First-principles data

According to r2SCAN+rVV10, NaBiTe2 [R-3m, #166] has a crystal density of 6.27 g/cm³, an energy relative to competing phases of -62 meV atom⁻¹ and an atomization energy per atom of 2.82 eV per atom.

According to r2SCAN, Bi2Ge2Te5 [P-3m1, #164] has a crystal density of 6.62 g/cm³, an energy relative to competing phases of 56 meV atom⁻¹ and an atomization energy per atom of 2.77 eV per atom. In the lab, it shows a density of 7.17 g/cm³ (trigonal, 293 K, from X-ray cell).

At the PBEsol level, BaRh2Ge2 [I4/mmm] shows a crystal density of 7.93 g/cm³, an energy relative to competing phases of -71 meV atom⁻¹ and a density of states at the Fermi level of 0.26 per eV per atom.

At the PBEsol level, alpha-PbO2-type GeO2 shows a crystal density of 6.27 g/cm³ and an energy relative to competing phases of 33 meV atom⁻¹. When GeO2 (phase not stated) is measured, the density is 4.228 g/cm³ (298 K).

According to r2SCAN+rVV10, Cd4Ge3SiAs8 [P-4, #81] has a crystal density of 5.46 g/cm³, an energy relative to competing phases of 0 meV atom⁻¹ and an atomization energy per atom of 3.07 eV per atom.

At the r2SCAN+rVV10 level, In3Ga9O17 [P63/mmc] shows a crystal density of 5.71 g/cm³, an energy relative to competing phases of 73 meV atom⁻¹ and an atomization energy per atom of 4.86 eV per atom.

According to r2SCAN+rVV10, Mg3P8Te3 [P2_1/m, #11] has a crystal density of 3.08 g/cm³, an energy relative to competing phases of 82 meV atom⁻¹ and an atomization energy per atom of 3.31 eV per atom.

According to r2SCAN, AlB2P2N [P3m1] has a crystal density of 3.02 g/cm³ and an atomization energy per atom of 5.38 eV per atom.

At the r2SCAN level, Rb2Si2O5 [P-43m] shows a crystal density of 3.11 g/cm³, an energy relative to competing phases of 72 meV atom⁻¹ and an atomization energy per atom of 5.44 eV per atom. Experiment gives Rb2Si2O5 (amorphous) a density of 3.275 g/cm³.

According to r2SCAN+rVV10, MgHgCd2Se4 [I-42m, #121] has a crystal density of 5.70 g/cm³, an energy relative to competing phases of 18 meV atom⁻¹ and an atomization energy per atom of 2.78 eV per atom.

At the r2SCAN+U level, Sr2CuTaO6 [I4/m] shows a crystal density of 6.86 g/cm³ and a density of states at the Fermi level of 0.06 per eV per atom.

According to r2SCAN+rVV10, AuGa [Pnma, #62] has a crystal density of 12.70 g/cm³, an energy relative to competing phases of -25 meV atom⁻¹, an atomization energy per atom of 3.64 eV per atom and a density of states at the Fermi level of 0.24 per eV per atom.

At the r2SCAN level, Ba4YBi2TaO12 [R3, #146] shows a crystal density of 7.50 g/cm³, an energy relative to competing phases of 9 meV atom⁻¹ and an atomization energy per atom of 5.67 eV per atom.

At the r2SCAN+rVV10 level, Li2TlBi [Fm-3m] shows a crystal density of 7.92 g/cm³, an energy relative to competing phases of 10 meV atom⁻¹, an atomization energy per atom of 2.45 eV per atom and a density of states at the Fermi level of 0.00 per eV per atom.

According to r2SCAN, La4Ti2W7O27 [P-3, #147] has a crystal density of 7.49 g/cm³, an atomization energy per atom of 6.75 eV per atom and a density of states at the Fermi level of 0.24 per eV per atom.

At the r2SCAN level, BeSc2Se4 [Pnma, #62] shows a crystal density of 4.36 g/cm³, an energy relative to competing phases of 36 meV atom⁻¹ and an atomization energy per atom of 4.78 eV per atom.